First-principles data

r2SCAN on r2SCAN+rVV10 geometries gives a surface O atom (bonded to Si, and to S of the adsorbate; 2.3 Å below the adsorbate-free surface's top heavy atom) beside adsorbed atomic S on SiO₂ (amorphous, 4.1 surface OH per nm²) (surface coverage 0.69 nm⁻²) (remark: one small patch, and a learned potential made the glass; the surface is metastable, as it has a lower form; a bond of the surface opens) a Bader charge of O (ground state) of -1.35 e and a Bader charge of O (with the core hole, counting its charge) of -0.80 e.